Simulation summary

## interstitial C at the (211) twin boundary in θ-CuAl2, 1.36 solute atoms per nm²
r2SCAN results
remark: not checked against measurements; may include another fault beside the boundary
segregation energy from the same sort of site in bulk CuAl2 (negative if bound) (most stable site): -0.20 eV